First-principles data

## Ga8Y3 [C2/m, #12], ISPIN = 1
r²SCAN results
crystal density: 6.25 g/cm3
atomisation energy per atom: 3.81 eV per atom
density of states at the Fermi level: 0.251 per eV per atom